Calculated properties

compound, space group, system, method, lowest optical phonon at the zone centre (negative if imaginary) [cm⁻¹]
C6H16ClN, #159, at 2 GPa, r2SCAN+D3(BJ), 42.55